Computed values

hexagonal CSi (space group P6₃mc), inversion boundary (IDB* model) with (112̄0) boundary plane, repeated every 29 Å
functional: HSE06 on r2SCAN geometries
remark: not checked against measurements; a shift away from the gap comes only from the repetition
computed band gap narrowing: -0.020 eV
valence band edge relative to the perfect crystal's: 0.016 eV
conduction band edge relative to the perfect crystal's: 0.036 eV

aqueous-phase Si–O bond cleavage by H2O in a Si(OSiH₃)₂(CH₃)-OSiH₃ cluster model of low-k organosilicate glass, 3 further explicit waters, in pure water, associative path
functional: r2SCAN-D4/SMD//B3LYP-D4
remark: this method missed its lab check
Gibbs energy of the reactant complex relative to the separated reactants (25 °C): 24.0 kJ/mol
Gibbs energy of the first transition state relative to the separated reactants (Si-O forms and 2 H transfers, 25 °C): 98.5 kJ/mol
Gibbs energy of the first intermediate relative to the separated reactants (adduct, 25 °C): 94.3 kJ/mol
Gibbs energy of the second intermediate relative to the separated reactants (adduct, 25 °C): 93.0 kJ/mol
Gibbs energy of the third transition state relative to the separated reactants (Si-O breaks and 3 H transfers, 25 °C): 95.1 kJ/mol
Gibbs energy of the product complex relative to the separated reactants (25 °C): 24.7 kJ/mol

NH₂/NH-terminated amorphous Si₃N₄ (4.3 NH₂/nm², 4.3 NH/nm²), bis(ethylcyclopentadienyl)ruthenium adsorbed on a full inhibitor layer of butylamine (bound by BuNH2 → C4H11N*; 1.7 per nm²), less one molecule per cell,, 1.16 nm² cell
functional: transition-state theory on ωB97M-V//r2SCAN+rVV10
remark: not checked against measurements; one patch of a glass that a learned potential made; the slab has a lower form; with estimated vibrations
Arrhenius activation energy of molecular desorption (250 °C): 1.08 eV
log10 of the rate constant of molecular desorption in s⁻¹ (150 °C): 5.4
log10 of the rate constant of molecular desorption in s⁻¹ (250 °C): 7.9
log10 of the rate constant of molecular desorption in s⁻¹ (350 °C): 9.5

CCCCC* → CCCC* + C* on Al/Rh-terminated RhAl(110)
functional: harmonic transition-state theory on optB88-vdW//rev-vdW-DF2
remark: the same calculation in rev-vdW-DF2 missed its lab check on barriers
log10 of the forward rate constant in s⁻¹ (200 °C): -11.0
log10 of the forward rate constant in s⁻¹ (300 °C): -7.0
log10 of the forward rate constant in s⁻¹ (400 °C): -4.1
log10 of the backward rate constant in s⁻¹ (300 °C, per site at unit coverages): 2.0

SiH₃OCH(CH₂N(CH₃)₂)(CH₃) adsorbate on the Cu(111) slab
functional: detailed balance with unit sticking on r2SCAN+rVV10//rev-vdW-DF2
remark: the same calculation in rev-vdW-DF2 missed its lab check on binding energies; some starts fell apart, so it may be short-lived
log10 of the desorption rate constant in s⁻¹ (200 °C): 8.5
log10 of the desorption rate constant in s⁻¹ (300 °C): 9.9
log10 of the desorption rate constant in s⁻¹ (400 °C): 10.8

amorphous InGaZnO4, O atom (bonded to 1 In and 3 Zn; 3.28 Å from the defect) at an O vacancy (charge 0; the missing O was bonded to 1 In and 3 Zn; nearest metals In at 1.6 Å, Zn at 1.8 Å, Zn at 2.2 Å, Zn at 2.6 Å and In at 3.2 Å)
functional: LAK on r2SCAN geometries
remark: such values missed their lab check; a learned potential made the glass
quadrupole coupling C_Q of ¹⁷O: -2.58 MHz

tetragonal BaTiO₃(001) film (space group P4mm) between two short-circuited RuO₂-terminated SrRuO₃(001) electrodes, 17 cation planes thick, ending in BaO, cubic perovskite SrRuO3 strained to fit the film, abrupt single-domain model, with Sr in place of all the outermost cations at its top interface, polarized away from the top interface
functional: TASK on r2SCAN+rVV10 geometries
remark: the same calculation in HSE06 missed its lab check; sensitive to spin
electron barrier (interface that the polarization points away from): 1.36 eV
electron barrier (interface that the polarization points toward): 0.47 eV
hole barrier (interface that the polarization points away from): 1.24 eV
hole barrier (interface that the polarization points toward): 2.13 eV

AlN(101̄0) passivated with NH₂ on Al and H on N, one on each top-layer atom, reaction N-H* + Sn(NMe2)4 → N-Sn(NMe2)3* + HNMe2 (first ligand exchange), 0.93 nm² cell
functional: HSE06-D3(BJ)//r2SCAN+rVV10
remark: not checked against measurements
adsorption energy before reaction (negative if bound): -0.94 eV
reaction energy (from the separated reactants to the separated products): -0.58 eV
reaction energy (from the separated reactants to the separated products, at the best site found): -0.89 eV
reaction energy (from the separated reactants to the adsorbed products, before desorption): -0.55 eV
desorption energy of the gaseous product: -0.03 eV

densified SiO₂ glass, one triplet O2 molecule, at one cell's lowest site, centred 2.79 Å from the nearest atom of the undisturbed glass, closest contact O to O 2.75 Å, at rest
functional: r2SCAN+rVV10
remark: the glass is a bond-switching model; the search can miss sites where the gas takes an electron or reacts
Bader charge of the molecule: -0.02 e
share of the free molecule's spin that stays on it: 0.99
bond length in the molecule: 1.225 Å
largest displacement of an atom of the glass: 0.06 Å
strain energy of the glass: 0.01 eV

the gas-phase dissociative ionization e⁻ + ZrCl2(OEt) → ZrCl2⁺ + OEt + 2 e⁻
functional: r2SCAN-D4//ωB97X-D3(BJ)
remark: not checked against measurements; a structure keeps a stray imaginary mode
thermochemical threshold energy at 0 K: 12.29 eV

hexagonal AlCTa₂ (space group P6₃/mmc), H at a vacancy trap on the Ta sublattice, H next to 1 Al and 2 Ta
functional: DFT (r2SCAN)
shortest H-Al distance: 1.72 Å
shortest H-Ta distance: 1.96 Å
distance of H from the nearest ideal Al site (an occupied one): 1.63 Å
distance of H from the nearest vacated Ta site: 1.7 Å

bare HfO₂(1̄11) in the monoclinic phase, reaction ZrCl4 → ZrCl3* + Cl* (dissociative adsorption), 1.31 nm² cell
functional: r2SCAN+rVV10
remark: this method missed its lab check on barriers
activation barrier (from the adsorbed state): 0.46 eV
transition-state energy (relative to the separated reactants): -3.01 eV
reverse barrier: 0.17 eV

gas-phase reaction SnF4(PMe3) → SnF4 + PMe3
functional: PBE0-D3(BJ)
Sn-P distance to the leaving ligand in the reactant: 2.578 Å
total Wiberg-Mayer bond order to the leaving ligand: 0.59
relaxed force constant of the bond that breaks: 110 N/m
Bader charge on the leaving ligand in the reactant: 0.38 e
electronic dissociation energy to unrelaxed fragments: 229 kJ/mol

polar orthorhombic (Pca21) HfO2 with Co on 9.38% of the cation sites and compensating vacancies on 4.69% of the O sites, stress-free, one quasi-random Hf29Co3O61 cell
functional: r2SCAN+rVV10
remark: not checked against measurements
computed band gap (counting any defect levels): 1.34 eV

gaseous AlMe2(CH2SiMe3), name: dimethyl(trimethylsilylmethyl)aluminium
functional: B2GP-PLYP-D3(BJ)//ωB97X-D3(BJ)
remark: not checked against measurements; the ion is at best metastable
adiabatic electron affinity: 0.02 eV
anion vertical detachment energy: 0.73 eV

Si(100)-(2×1), with one H on each dimer atom, reaction GeCl4 → GeCl3* + Cl* (opening one of the surface's Si-Si bonds), 1.18 nm² cell, gas at 10 Pa
functional: transition-state theory on optB88-vdW//r2SCAN+rVV10
remark: r2SCAN+rVV10 missed its lab check on sticking probabilities; from a constrained structure, not a true saddle; with estimated vibrations
log10 of the net rate per site in s⁻¹, ignoring competing reactions (150 °C): -12.4
log10 of the net rate per site in s⁻¹, ignoring competing reactions (250 °C): -9.9
log10 of the net rate per site in s⁻¹, ignoring competing reactions (350 °C): -8.2
log10 of the net rate per site in s⁻¹, ignoring competing reactions (450 °C): -7.0

the (33-61)[1-100] symmetric tilt grain boundary in hcp Ru
functional: LAK + Landauer transport
remark: the same calculation in r2SCAN missed its lab check
specific resistance: 0.342 fΩ m²
mean electron reflection probability: 33.9 %
Landauer conductance per area: 0.9896 ×10¹⁵ S/m²

adsorbate-free W (110) facet, Ru atom (bonded to 6 C, and to 3 W of the surface) of intact adsorbed RuCp2, coverage 0.88 per nm²
functional: PBEsol ΔSCF on r2SCAN+rVV10 geometries
remark: its lab check passed, but had no case like this; partly dissociated, with a bond stretched by over 18%; its calibration, in a metal, may not carry over; less sure for a transition metal in a compound
core-level Ru 3d5/2 binding energy (from the Fermi level, calibrated to one measured line): 279.95 eV

hexagonal B₂Zr (space group P6/mmm), AlB2-type structure, in shear on (0001) along [1-100], other stresses relaxed
functional: DFT (r2SCAN)
remark: not checked against measurements; in r2SCAN an instability sets in before the peak
engineering shear strain at the peak stress: 28 %

cubic AsGa (space group F4̄3m), glide on (111) with slip vector 1/2[11̄0], in the shuffle set, with 2×10²⁰ free holes per cm³
functional: PBEsol on r2SCAN geometries
remark: not checked against measurements
unstable stacking fault energy (also relaxed sideways): 1050 mJ/m²

corundum (Al₂O₃), Ru at an interstitial site, in its lowest form at each charge
functional: DFT (r2SCAN)
remark: the supercell may bias an open shell's anisotropy; not checked against measurements
slope of the formation energy with tensile biaxial strain in the (001) plane (charge +1, Fermi level at the valence band top): -282 meV/%
slope of the formation energy with tensile strain under uniaxial stress along [100] (charge +1, Fermi level at the valence band top, minimum over orientations): -122 meV/%
slope of the formation energy with tensile strain under uniaxial stress along [100] (charge +1, Fermi level at the valence band top, maximum over orientations): -82 meV/%

reactant complex of the gas-phase protolysis Rh(acac)3 + HCl → Rh(acac)2Cl + Hacac, singlet; Hacac: acetylacetone (enol), acac: acetylacetonate
functional: PBE0-D3(BJ)//ωB97X-D3(BJ)
remark: not checked against measurements
enthalpy at 298 K relative to the separated reactants: -37.3 kJ/mol

thermal ALD of Mo on Mo(110) from Mo((CH3)3CN)2Cl2, then O3, then H2, doses: 10 Pa for 2 s then 100 Pa for 10 s then 100 Pa for 10 s, with 5 s purges
functional: a mean-field microkinetic model on rev-vdW-DF2 (worse than guessing on published processes)
remark: this model missed its lab check; the model has no sink for the precursor's carbon, so any that stays limits growth; saturation is unsure, as dense layers rebuild the surface; no growth of Mo, with solid MoO2 favoured; that may be false, as this functional puts deposition too far uphill
net Mo growth per cycle (100 °C): 0.00 atoms/nm²
net Mo growth per cycle (200 °C): 0.00 atoms/nm²
net Mo growth per cycle (300 °C): 0.00 atoms/nm²
net Mo growth per cycle (400 °C): 0.00 atoms/nm²

gas-phase reaction NbCl5(SMe2) → NbCl5 + Me2S
functional: ωB97M-V//PBE0-D3(BJ)
remark: not checked against measurements
bond dissociation enthalpy at 298 K: 83.5 kJ/mol
Gibbs energy of reaction at 298 K and 1 bar: 35 kJ/mol
Gibbs energy of reaction at 500 K and 1 bar: 2 kJ/mol
Gibbs energy of reaction at 700 K and 1 bar: -30 kJ/mol

the reaction Al(Me-amd)(CH3)2* → Al(Me-amd)(CH3)* + CH3* on Ni(111), Me-amd: N,N'-dimethylacetamidinate
functional: harmonic transition-state theory on RPBE//rev-vdW-DF2
log10 of the backward rate constant in s⁻¹ (300 °C, per site at unit coverages): 9.6
log10 of the reaction probability per collision from the gas (300 °C): -14.0

amorphous ternary oxide containing indium and zinc in a mole ratio of 2 to 1, O atom (bonded to 3 In and 1 Zn; 3.23 Å from the defect) at an O vacancy holding two H (charge +2; as one H on metal and a hydroxyl; the missing O was bonded to 4 In; nearest metals In at 2.1 Å, In at 2.2 Å, In at 2.7 Å, In at 3.1 Å and In at 3.5 Å)
functional: LAK on r2SCAN geometries
remark: such values missed their lab check; a learned potential made the glass
quadrupole coupling C_Q of ¹⁷O: -0.91 MHz

amorphous ternary oxide containing indium and gallium in a mole ratio of 3 to 1, O atom (bonded to 2 In and 1 Ga; 3.79 Å from the defect) at interstitial H (charge +1; as a hydroxyl; nearest metals Ga at 2.4 Å, In at 2.5 Å, Ga at 2.5 Å, In at 2.5 Å and In at 2.6 Å)
functional: DFT (r2SCAN)
remark: not checked against measurements; a learned potential made the glass; the structure isn't a minimum in HSE06; without the cell's charged background, about 0.2 eV higher per unit of positive charge; with the core hole its sign may differ
initial-state O 1s binding-energy shift (relative to its element's mean in the defect-free film): -0.04 eV
initial-state O 1s binding-energy shift (relative to the same atom without the defect): 0.20 eV

a-In–Ga–Zn–O with cation ratio In:Ga:Zn = 2:1:1, In atom (bonded to 6 O; 3.81 Å from the defect) at an O vacancy holding two H (charge +2; as one H on metal and a hydroxyl; the missing O was bonded to 1 In, 1 Ga and 1 Zn; nearest metals Ga at 1.8 Å, Zn at 2.1 Å, In at 2.1 Å, Ga at 3.0 Å and Zn at 3.6 Å)
functional: HSE06 on r2SCAN geometries
remark: such values missed their lab check, which had only other elements; a learned potential made the glass; includes a lasting rearrangement of the glass; the sign means little, as η is near 1
quadrupole coupling C_Q of ¹¹⁵In: 94 MHz

WC (space group P-6m2), free-standing 1.54 nm diameter [2-1-10] nanowire, 52 atoms per repeat, as W26C26, 300 K, current along the wire
functional: DFT (r2SCAN)
remark: not checked against measurements; magnetic here, unlike the bulk, perhaps spuriously; functionals differ widely on its moments; its moments gain little, and may vanish with more k-points; the k-mesh may miscount a channel
ballistic conductance: 10.8 G₀
ballistic conductance per cross-sectional area: 0.450 ×10¹⁵ S/m²
ratio to the bulk's ballistic conductance per area: 1.70
ratio to the bulk's conductivity (at the same constant relaxation time): 1.50
share of the ballistic conductance in the majority spin channel: 49 %

S + Cl system (two neutral atoms in free space), lowest electronic state found, spin-unrestricted
functional: scalar-relativistic ωB97M-V
remark: unlike r2SCAN's
net number of unpaired spins (0.7 Å apart): 1

a-In–Ga–Zn–O with cation ratio In:Ga:Zn = 3:1:1, O atom (bonded to 3 In; to 4 In without the defect; 2.72 Å from the defect) at interstitial H (charge +1; as a hydroxyl; nearest metals Zn at 2.5 Å, In at 2.7 Å, Zn at 2.7 Å, In at 2.8 Å and Zn at 2.8 Å)
functional: DFT (r2SCAN)
remark: such values missed their lab check; a learned potential made the glass
quadrupole coupling C_Q of ¹⁷O: 4.32 MHz
field-gradient asymmetry η: 0.67

stepped Rh(211) with one Rh atom at a depth of 2.2 Å replaced by W
functional: rev-vdW-DF2
remark: this method missed its lab check on pure metals
substitution energy (W taken from solid W, Rh returned to solid Rh): -1.30 eV
segregation energy (from the like site 4.5 Å deep, negative if this site is favored): -0.38 eV